Computed values

Compound	System	Theory	Remark	Result
the reaction CH3CH2I* → CH2CH2I* + H* on Mo(110) precovered with 1.7 PhEt per nm²	1.75 nm² cell, PhEt: ethylbenzene	harmonic transition-state theory on r2SCAN+rVV10//rev-vdW-DF2	the same calculation in rev-vdW-DF2 missed its lab check on clean surfaces' barriers; the layer rearranges into a higher form than its reference, and a lower one may exist; the search may have missed a lower arrangement of the layer; the saddle is mainly another motion than the bond's breaking; may be too fast, as any rise to the separated fragments isn't counted; a reactant or product has no intact minimum; further bonds break past the saddle	log10 of the rate constant of the forward reaction in s⁻¹ at 200 °C 10.5; log10 of the rate constant of the forward reaction in s⁻¹ at 300 °C 10.8; log10 of the rate constant of the forward reaction in s⁻¹ at 400 °C 11.0
reaction Ru(Me-amd)2(CO)2* → Ru(Me-amd)(CO)2* + Me-amd* on Al-terminated RuAl(100) precovered with 13.6 H per nm²	1.61 nm² cell, Me-amd: N,N'-dimethylacetamidinate	harmonic transition-state theory on RPBE//rev-vdW-DF2	the barrier may be far too high, as the path may not begin at the reactant's lowest pose; DFT didn't follow the whole path; may be too fast, as any rise to the separated fragments isn't counted	log10 of the rate constant of the forward reaction in s⁻¹ at 200 °C 2.3; log10 of the rate constant of the forward reaction in s⁻¹ at 300 °C 4.2; log10 of the rate constant of the forward reaction in s⁻¹ at 400 °C 5.5
the reaction Rh(CH2CHCH2)3* + O* → Rh(CH2CHCH2)2* + CH2CH(CH2)O* on Rh(100)	-	harmonic transition-state theory on optB88-vdW//rev-vdW-DF2	the same calculation in rev-vdW-DF2 missed its lab check on barriers; a bond is so stretched that an adsorbate may be little more than its pieces; the barrier may be far too high, as the path may not begin at the reactant's lowest pose; the path may not begin at the reactant's pose; DFT didn't follow the whole path	common logarithm of the rate constant of the forward reaction in s⁻¹ per site, at 200 °C and unit coverages 0.1; common logarithm of the rate constant of the forward reaction in s⁻¹ per site, at 300 °C and unit coverages 2.2; common logarithm of the rate constant of the forward reaction in s⁻¹ per site, at 400 °C and unit coverages 3.7
chlorine transfer to the surface (SiHCl3* → SiHCl2* + Cl*) on tetragonal MoSi2(112) with Si termination and an initial Cl adatom density of 8.1 nm⁻²	1.24 nm² of surface per periodic cell	harmonic transition-state theory on RPBE//rev-vdW-DF2	the surface itself rearranges; the layer has a lower arrangement that the search missed; the layer rearranges into a higher form than its reference, and a lower one may exist; may include a further rebuilding of the surface; the reactant is unbound in this method, so this means little	log10 of the rate constant of the forward reaction in s⁻¹ at 200 °C -27.6; log10 of the rate constant of the forward reaction in s⁻¹ at 300 °C -20.8; log10 of the rate constant of the forward reaction in s⁻¹ at 400 °C -15.9
the reaction CoCp(CO)2* → CoCp(CO)* + CO* on Si-terminated CoSi2(111) precovered with 8.1 Cl per nm²	1.49 nm² cell	harmonic transition-state theory on rev-vdW-DF2	this method missed its lab check on clean surfaces' barriers; the surface itself rearranges; may be too fast, as any rise to the separated fragments isn't counted	log10 of the rate constant of the forward reaction in s⁻¹ at 200 °C -2.8; log10 of the rate constant of the forward reaction in s⁻¹ at 300 °C 0.0; log10 of the rate constant of the forward reaction in s⁻¹ at 400 °C 2.0; log10(reaction probability per collision from the gas) at 300 °C, site blocking by the layer ignored -13.0
reaction Cu(iPr-amd)* + H* → Cu* + HiPr-amd* on Al-terminated θ-CuAl2(001) precovered with 16.4 H per nm²	1.83 nm² cell, HiPr-amd: N,N'-diisopropylacetamidine, iPr-amd: N,N'-diisopropylacetamidinate	harmonic transition-state theory on rev-vdW-DF2	this method missed its lab check on clean surfaces' barriers; the surface itself rearranges; the layer rearranges into a higher form than its reference, and a lower one may exist; the barrier may be too high, as the path starts above the reactants' lowest state; may include a further rebuilding of the surface; the barrier may be too low, as DFT didn't follow the whole path; may be too fast, as any rise to the separated fragments isn't counted	common logarithm of the rate constant of the forward reaction in s⁻¹ per site, at 200 °C and unit coverages -10.3; common logarithm of the rate constant of the forward reaction in s⁻¹ per site, at 300 °C and unit coverages -6.2; common logarithm of the rate constant of the forward reaction in s⁻¹ per site, at 400 °C and unit coverages -3.2
Zr(CH3)Cl3* + H* → ZrCl3* + CH4* on Al-terminated D0₂₃-ZrAl3(110)	-	harmonic transition-state theory on optB88-vdW//rev-vdW-DF2	the same calculation in rev-vdW-DF2 missed its lab check on barriers	common logarithm of the rate constant of the forward reaction in s⁻¹ per site, at 200 °C and unit coverages 2.9; common logarithm of the rate constant of the forward reaction in s⁻¹ per site, at 300 °C and unit coverages 4.8; common logarithm of the rate constant of the forward reaction in s⁻¹ per site, at 400 °C and unit coverages 6.1; log10 of the reverse rate constant in s⁻¹ at 300 °C, per site at unit coverages 5.2
reaction cyclo[CH2CH2CHCHCH]* → CpH* + H* on Al/Cu-terminated η2-CuAl(001) (axes b < c < a)	-	harmonic transition-state theory on r2SCAN+rVV10//rev-vdW-DF2	the same calculation in rev-vdW-DF2 missed its lab check on barriers	log10 of the rate constant of the forward reaction in s⁻¹ at 200 °C 2.7; log10 of the rate constant of the forward reaction in s⁻¹ at 300 °C 4.6; log10 of the rate constant of the forward reaction in s⁻¹ at 400 °C 5.9; log10 of the reverse rate constant in s⁻¹ at 300 °C, per site at unit coverages 4.2